Calculated properties

Compound, System, Method, Remark, Result
reaction Ru(Me-amd)2(CO)* → Ru(Me-amd)2* + CO* on Ru(0001), "Me-amd: N,N'-dimethylacetamidinate", harmonic transition-state theory on rev-vdW-DF2, this method missed its lab check on barriers; an earlier saddle may be higher, "decadic logarithm of the forward rate coefficient in s⁻¹ at 200 °C 10.2; decadic logarithm of the forward rate coefficient in s⁻¹ at 300 °C 11.0; decadic logarithm of the forward rate coefficient in s⁻¹ at 400 °C 11.5; log10 of the reverse rate constant in s⁻¹ at 300 °C, per site at unit coverages 8.8"
the reaction Mo(N(CH3)2)4* + H* → Mo(N(CH3)2)3* + HN(CH3)2* on Mo(110) precovered with 4.6 H per nm², 1.75 nm² cell, harmonic transition-state theory on rev-vdW-DF2, "this method missed its lab check on clean surfaces' barriers; may be too fast, as any rise to the separated fragments isn't counted", "lg(kf/s⁻¹) at 200 °C, site-normalised, unit coverages -0.7; lg(kf/s⁻¹) at 300 °C, site-normalised, unit coverages 1.7; lg(kf/s⁻¹) at 400 °C, site-normalised, unit coverages 3.4"